Simulation summary

Q: What does r2SCAN+U give for Cu2NiF5 (Cmcm)?
A: The rms displacement at 298 K (F, a) is 0.139 Å, the rms displacement at 298 K (F, b) is 0.141 Å and the rms displacement at 298 K (F, c) is 0.131 Å.